Computed values

1. SrY2O4 [Fd-3m]: OFR2 electron effective mass 0.45 electron masses
2. Pb5S2I6 [C2/m], two-dimensional (2D) nanosheet, 3 layers thick: r²SCAN+rVV10 electron effective mass 0.41 electron masses
3. Cs3KRb2S6 [Imm2]: DFT (PBEsol) electron effective mass 0.70 electron masses
4. ordered Rb0.5K0.5Au [Amm2]: DFT (r2SCAN) electron effective mass 0.23 electron masses
5. Cs5KS6 [Amm2]: DFT (PBEsol) electron effective mass 0.57 electron masses
6. SrSnS2 [Pmn21]: hybrid DFT (HSE06) electron effective mass 0.21 electron masses
7. Sr2Mn2SnO8 [C2/m]: DFT (PBEsol) (remark: doubtful) electron effective mass 1.93 electron masses
8. BPSe4 [I-4]: DFT (r2SCAN) electron effective mass 1.09 electron masses
9. Ba2Pb2HfZr3O12 [P-4m2]: MS1 electron effective mass 0.37 electron masses
10. strontium zincate [P3121]: DFT (PBEsol) electron effective mass 0.36 electron masses
11. In4GaP4As [I-4m2]: DFT (r2SCAN) electron effective mass 0.08 electron masses
12. MgHg3SeTe3 [Pmm2]: DFT (r2SCAN) (remark: doubtful: the gap is so narrow that the bands may be inverted) electron effective mass 0.04 electron masses
13. γ-CsPbI3 [Pnma]: DFT (PBEsol) electron effective mass 0.51 electron masses
14. AcLaS4 [Cm]: SCAN electron effective mass 0.61 electron masses
15. Rb2HOCl [P21/m]: r²SCAN+rVV10 electron effective mass 0.44 electron masses
16. LaAlO3 [Imma]: vdW-DF-cx electron effective mass 0.61 electron masses
17. ordered W0.2Mo0.8Se2 [Cm], two-dimensional (2D) nanosheet, 2 layers thick: r²SCAN+D3(BJ) electron effective mass 0.50 electron masses
18. sodium hexachloropalladate [R-3]: DFT (PBEsol) electron effective mass 1.87 electron masses
19. FrSeO2F [P21/m]: BEEF-vdW (remark: doubtful) electron effective mass 1.68 electron masses
20. TaGaOCl4 [C2]: DFT (PBEsol) electron effective mass 1.00 electron masses
21. Ga2Al3Sb4P [Cm]: DFT (PBEsol) (remark: doubtful) electron effective mass 0.19 electron masses
22. La4AlGa3O12 [P-1]: DFT (r2SCAN) electron effective mass 1.64 electron masses
23. MgZnSi2O6 [C2/c]: DFT (PBEsol) electron effective mass 0.45 electron masses
24. cadmium(II) iodide [P-3m1], two-dimensional (2D) nanosheet, 3 layers thick: mBEEF electron effective mass 0.49 electron masses